| crystal | system | theory | remark | ¹⁷O quadrupolar coupling constant C_Q [MHz] | EFG tensor asymmetry |
|---|---|---|---|---|---|
| InGaZnO4 in the amorphous state | O atom (of a hydroxyl; neighbours Ga at 1.89 Å (which has 4 O), Zn at 2.01 Å (5 O); H at 0.971 Å; 0.97 Å from the defect) at interstitial H (charge +1; as a hydroxyl; nearest metals Zn at 2.2 Å, Ga at 2.4 Å, In at 2.7 Å, Ga at 2.8 Å and In at 2.9 Å) | LAK on r²SCAN geometries | such values missed their lab check; a learned potential made the glass | -6.67 | 0.45 |